rev-vdW-DF2 gives AuAlS2 [P4/mmm, no. 123] (-1% equibiaxial strain in (010)) a volume of 17.3 Å³ per atom. PBE+D3 gives Ga3NAs2 [Imm2, no. 44] a volume of 18.9 Å³ per atom.